Simulation summary

At the DFT-LDA level, a (100)-oriented slab of K2CdSiTe4 (about 13 Å thick (on the ordered crystal's own axes)) shows a computed electronic band gap of 1.28 eV.
At the r²SCAN level, AcGaF6(11-20) surface (space group R-3m) (10.7 Å film) shows a γ_surf of 0.44 J/m2.
At the r²SCAN+SOC level, Au3In5Sn(1 0 0) surface (space group Imm2) (9.2 Å film) shows a computed electronic band gap of 0.00 eV.
According to GGA-PBEsol, NbRh2Al3 (space group P4/mmm) has a V/N of 14.2 Å^3/atom.
According to OFR2, a neutral O interstitial in Sn4GeSi9 (space group Cm) (42-atom cell, from the pure elements) (remark: doubtful: it includes the strain energy of another functional's geometry) has a defect formation enthalpy ΔHf of -2.71 eV.
According to SOGGA, the (11-20) surface of Y2ScN3 (space group P-3m1) (8.4 Å film) (remark: doubtful: the gap is so narrow that the bands may be crossed or inverted) has a computed minimum direct band gap of 0.146 eV.
According to GGA-PBEsol, the (11-20) surface of Ta2Nb2CN (space group P3m1) (9.3 Å film) has a density of states within about 0.2 eV of the Fermi energy of 0.680 states/eV per atom.
According to HSE, Ru substituting for Ir in La5Ir2O12 (space group C2/m) (1 in 4) (remark: doubtful: the cell isn't fully relaxed) has a density of states within about 0.4 eV of the Fermi energy of 0.004 states/eV per atom, a net spin magnetic moment per cell of 1 Bohr magnetons and a largest local spin magnetic moment μ_spin of 1.270 Bohr magnetons.
According to TM, Pb substituting for Ga in Zr5Co2Ga (space group I4/mcm) (1 in 4) has a density of states within about 0.4 eV of the Fermi energy of 1.161 states/eV per atom.
At the GGA-PBEsol level, Ca_{K} (site 1 of 2) in Cs3RbK2Sb2 (space group P3m1) (1 in 8) shows a substitutional energy of -0.08 eV.
At the GGA-PBEsol level, VPd (space group P4/mmm) shows a density of states within about 0.2 eV of the Fermi energy of 0.922 states/eV per atom, a mean Fermi velocity ⟨vF⟩ of 3.866 10⁵ m/s, an arithmetic mean of the Voigt and Reuss shear moduli of 107.9 GPa, a Hill Young's modulus EH of 278.6 GPa, a c11 of 440.7 GPa and a c12 of 71.37 GPa.
According to WC, LaPt2Zn4 (space group P4_2/mnm) (remark: doubtful: it includes the strain energy of another functional's geometry) has an enthalpy of formation of -0.64 eV/atom.
According to HSE, Cr(3 1 1) surface (space group Im-3m) (5.5 Å film) has a vacuum work function of 4.16 eV. In the lab, Cr (Im-3m) shows a work function of 4.45 eV (mean of literature values, surface cleanliness less certain).
According to HSE, AlInGa2O6 (space group P3_1) has a median photon energy of the optical transitions of 11.68 eV.
According to HSE12+SOC, Hf2Zr2Nb3N7(1 0 0) surface (space group C2/m) (9.9 Å film) has a vacuum work function of 3.00 eV.
At the WC level, Ti2Pt2GaSb(1 1 0) surface (space group I-42d) (6.4 Å film) shows a vacuum work function of 3.93 eV.
According to DFT-LDA, Ag5Cu2 (space group C2/m) (remark: doubtful: it includes the strain energy of another functional's geometry) has an enthalpy of formation of 0.09 eV/atom.
At the r²SCAN+rVV10 level, CaNi3O4 (space group Pm-3n) shows a density of states within about 0.4 eV of the Fermi energy of 0.284 states/eV per atom.
At the rev-vdW-DF2 level, Sn substituting for Ge in Zr4RhGe (space group I422) (1 in 4) shows a density of states within about 0.4 eV of the Fermi energy of 1.033 states/eV per atom.
At the DFT-LDA level, neutral v_{In} (site 4 of 4) in In4S3Se3 (space group Cm) (30-atom cell) shows a net spin magnetic moment per cell of 1 Bohr magnetons and a largest local spin magnetic moment μ_spin of 0.485 Bohr magnetons.
According to HISS+SOC, a two-dimensional structure of HfZrS2Se2 has a computed maximum bandgap in the neighbourhood of the Fermi energy of 1.776 eV and a computed HOMO-LUMO energy gap ΔEHL of 1.776 eV.
According to r²SCAN, neutral Ir_{Al} (5-fold site) in LaIr2Al3 (space group Cmcm) (24-atom cell) has a density of states within about 0.4 eV of the Fermi energy of 0.476 states/eV per atom.
According to r²SCAN+D4+SOC, In2Ga3As2Sb3 (space group Imm2) (remark: doubtful: it includes the strain energy of another functional's geometry) has an enthalpy of formation of -0.25 eV/atom.
According to HSE, CaV3O8(1 1 0) surface (space group C2/m) (9.3 Å film) has a net spin moment of 0.08 μB per atom.